Computed values

Crystal & Symmetry & Case & Functional & Remark & Result \\
\hline
Fe2WO6 & P42/mnm & temperature: 300 & r²SCAN+U & without scattering by spins & largest principal value of the r2SCAN+U BTE lattice thermal conductivity tensor at 300 K 7.66 W/m-K; κ_l,avg (300 K, isotopically pure, BTE, r²SCAN+U) 7.42 W/m-K; BTE-calculated LTC along the a axis at 300 K using r2SCAN+U 7.66 W/m-K; κ_lat,b (300 K, BTE, r²SCAN+U) 7.66 W/m-K; κ_ph ∥ c (300 K, BTE, r2SCAN with Hubbard U) 6.81 W/m-K \\
rubidium pentafluoroaluminate & P4/mmm & - & DFT-r2SCAN & - & calculated density 3.37 g/cm³; formation energy ΔE_cp relative to the most competing phases -7 meV per atom; cohesive energy per atom 4.70 eV atom⁻¹ \\
V2WCr & Immm & - & DFT-r2SCAN & - & shear modulus 58 GPa; Young's modulus 160 GPa \\
Ag4CuBr5 & R3m & - & DFT-r2SCAN & - & net magnetization 0.00 μ_B/atom \\